crystal, space group, case, theory, result
tetragonal AuAg2In, I-4m2, -, PET-OMat-S (machine-learned potential), Hill shear modulus 13.79 GPa; modulus of elasticity (Hill average) 39.27 GPa; C11 92.87 GPa; C12 79.54 GPa; C13 84.18 GPa; C33 92.41 GPa
monoclinic ZrTaW2C4, P21/m, "(010) face, 4.7 Å film", r²SCAN+D3(BJ)+SOC, E_vac − E_F 4.13 eV